Simulation summary

ZrReS4, niobium at the rhenium position in a sheet, 1 in 6 / DFT-PBEsol / ionisation energy 5.71 eV
monoclinic Ba2ZnBi2 (C2/c, #15), indium at the zinc position, 1 in 6 / DFT-PBEsol / substitution energy E_sub 0.40 eV
Cu2CoGeS4 (I-42m), Ag substituting for Cu, 1 in 8 / DFT-PBEsol (remark: not the ground state; doubtful: the moment doesn't fit the electron count, so bands are partly filled on this k-mesh) / near-Fermi-level density of states (DOS, window half-width ≈ 0.4 eV) 0.485 states/eV per atom / spin polarisation in the vicinity of the Fermi level -42.08 % / total magnetization of the cell 10.7 μB / maximum spin magnetic moment on a single atom 1.833 μB
GdCrO4 (gadolinium chromate(V)), (110) surface slab, about 10 Å thick, with Se for the outermost O / DFT-PBEsol / near-Fermi-level density of states (DOS, window half-width ≈ 0.2 eV) 0.563 states/eV per atom / spin polarisation in the vicinity of the Fermi level 99.16 % / maximum spin magnetic moment on a single atom 6.886 μB
FeAl5 (Pmma), (001) surface, 6.9 Å film / DFT-PBEsol / near-Fermi-level density of states (DOS, window half-width ≈ 0.2 eV) 0.574 states/eV per atom
(0 1 0) orthorhombic CaMg5Ag2 surface (Immm, #71), 4.3 Å film / DFT-HSE06 (remark: doubtful: it includes the strain energy of another functional's geometry) / specific surface energy 0.78 J m⁻²
rhombohedral Ta7Cr (R-3m, #166) / r2SCAN+rVV10 / near-Fermi-level density of states (DOS, window half-width ≈ 0.4 eV) 1.187 states/eV per atom
rhombohedral Ca2IrB (R3m, #160), aluminum at the boron position, 1 in 13 / PET-MAD-S 1.6 (machine-learned potential) / substitution energy E_sub -0.57 eV
rhombohedral PtB (platinum monoboride) (R-3m, #166) / MS1 / near-Fermi-level density of states (DOS, window half-width ≈ 0.4 eV) 0.231 states/eV per atom
(1 0 1) tetragonal Ru4CuAl5 surface (P4/mmm, #123), 11.8 Å film / DFT-HSE06 / near-Fermi-level density of states (DOS, window half-width ≈ 0.2 eV) 0.302 states/eV per atom
(1 1 0) monoclinic ordered GeS0.5Te0.5 surface (P21/m, #11), 13.1 Å film / PET-OMAD-S (machine-learned potential) / specific surface energy 0.31 J m⁻²
Sn2SiGe3 (Pmm2), Bi substituting for Ge (next to 2 Ge and 2 Si), 1 in 12 / MACE-MPA-0 (machine-learned potential) / substitution energy E_sub 0.67 eV
rhombohedral Na2CdSnCl6 (R3, #146), neutral tin antisite on the sodium site (site 2 of 2), 30-atom cell / DFT-HSE06 (remark: doubtful) / total magnetization of the cell 1 μB
trigonal Nb3Mo9S6As2Se16 (P31m, #157), close pair / HISS (remark: doubtful: it includes the strain energy of another functional's geometry) / pair association energy (negative favors association) -0.113 eV
Al5N3As2 (C2) / DFT-r2SCAN / volume per atom 14.3 A^3/atom
tetragonal Eu4Zn7CuGa8 (I-42m, #121) / DFT-HSE06 (remark: not the ground state) / magnetic moment 1.41 μB/atom
monoclinic FeCo4Ir7 (P2/m, #10) / DFT-r2SCAN / B_0 278 GPa
Ta2W9Mo, (10-10) film, about 8 Å thick ({211} on the underlying cubic axes), with Nb for the outermost W / HSE12s / calculated VBM–CBM gap 0.00 eV
cubic Sc3InS (Pm-3m, #221), neutral hydrogen at an interstitial site, 40-atom cell / DFT (LDA) / near-Fermi-level density of states (DOS, window half-width ≈ 0.4 eV) 0.616 states/eV per atom
Ba2Sr2HfTiS8 (Amm2) / M05 / calculated VBM–CBM gap 1.93 eV
trigonal Na3MoCl6 (sodium hexachloromolybdate(III)) (P-31c, #163) / DSH / calculated max. energy gap near E_F 6.439 eV / calculated energy gap between occupied and unoccupied states 6.439 eV / maximum spin magnetic moment on a single atom 2.396 μB
monoclinic Ga5AlSb6 (Pm, #6), arsenic at the antimony position (site 5 of 6), 1 in 12 / DFT-HSE06 / calculated max. energy gap near E_F 0.574 eV / calculated energy gap between occupied and unoccupied states 0.574 eV
hexagonal La3IrPd2Sn3 (P-62m, #189) / DFT-HSE06 (remark: doubtful: it includes the strain energy of another functional's geometry) / formation enthalpy -1.07 eV atom⁻¹
MgHfSn2 (R-3m), (10-10) surface, 5.7 Å film / DFT-HSE06 / workfunction 3.82 eV
(11-20) hexagonal V4InC2As surface (P-6m2, #187), 6.0 Å film / HISS / workfunction 4.12 eV
A15 Nb3Pt, chromium at the platinum position, 1 in 8 / DFT-r2SCAN / substitution energy E_sub 1.71 eV
hexagonal Sc3Ir2In3 (P-62m, #189), neutral indium vacancy, 24-atom cell / SCAN / near-Fermi-level density of states (DOS, window half-width ≈ 0.4 eV) 0.602 states/eV per atom
monoclinic MnFeB8 (P2/m, #10) / DFT-r2SCAN / volume per atom 7.2 A^3/atom
orthorhombic Sc2Te3 (scandium(III) telluride) (Fddd, #70), (1 0 0)-oriented surface, 4.1 Å film / mBEEF (remark: doubtful: it includes the strain energy of another functional's geometry) / specific surface energy 0.51 J m⁻²
(1 1 0) orthorhombic SrNi4P2 surface (Cmmm, #65), 14.9 Å film / WC / near-Fermi-level density of states (DOS, window half-width ≈ 0.2 eV) 0.844 states/eV per atom
ZrNiAl (P-62m) / DFT-r2SCAN / near-Fermi-level density of states (DOS, window half-width ≈ 0.2 eV) 0.467 states/eV per atom
(1 0 0) monoclinic Ca2Ni2Ga3 surface (C2/m, #12), 13.4 Å film / SG4 / calculated VBM–CBM gap 0.00 eV